When Cs2MoI6 (P-3m1, trigonal) (on the lattice of Cs2UI6) is calculated with PBEsol, the average nearest-neighbor distance ⟨dNN⟩ is 3.022 Å and the average of the 6 shortest interatomic distances from the Mo site is 2.754 Å.